Calculated properties

BaTlO3 (space group Pm-3m) was studied in DFT-r2SCAN, where its density of states within about 0.2 eV of the Fermi level equals 0.281 states/eV per atom, its shear modulus (Hill average) equals 54.89 GPa, its Young's modulus (Hill average) equals 141.4 GPa, its elastic constant C11 equals 204.6 GPa, its elastic constant C12 equals 64.30 GPa and its elastic constant C44 equals 46.55 GPa.
3R-TaSe2 (space group R3m) was studied in HSE06+D3(BJ), where its density of states within about 0.2 eV of the Fermi level equals 0.607 states/eV per atom and its mean Fermi velocity equals 3.550 10⁵ m/s.